Computed values

We ran HSE06 on the N$_\text{O}$–N$_\text{O}$ center in orthorhombic disilicon dinitride oxide in No. 36 (charge -1, spin 1/2, about Cs symmetry, nucleus: Si with 1 O at 1.62 Å and 3 N at 1.72 to 1.73 Å, 3.14 Å from the atom with the most spin, mean of 2 alike) (remark: this charge is never the stable one) and found that its net spin within the atom's Voronoi cell is 0.000 electrons.